Computed values

Calculations on NaNpTaO6 (P-31c) with DFT (r2SCAN) yield a Np-projected spin moment magnitude from a calculation with spin-orbit coupling of 0.93 μB and a total spin moment M_spin with spin–orbit coupling (SOC) of 0.93 μB per formula unit.
With r2SCAN+rVV10, we obtain for SrTe2 (No. 140) a shear modulus μ of 22.7 GPa, an elastic modulus (E) of 56.5 GPa, a Poisson's ratio ν of 0.25, a mass per unit volume of 5.51 g/cm3, a bulk modulus B of 36.4 GPa and a universal elastic anisotropy index of 0.98.
With DFT (r2SCAN), we obtain for Sc2Ta4In3C3 (No. 15) a n(In 5p) per atom summed over filled states of 2.3, a centre of gravity of the occupied In 5p states with respect to the Fermi energy of -3.16 eV, a n(C 2p) per atom summed over filled states of 3.3 and a centre of gravity of the occupied C 2p states with respect to the Fermi energy of -4.47 eV.
Calculations on RbInGa2I8 (No. 147) with r2SCAN+rVV10 yield an average Bader charge of Rb of 0.89 e, an average Bader charge of In of 0.66 e, an average Bader charge of Ga of 1.04 e and an average Bader charge of I of -0.45 e.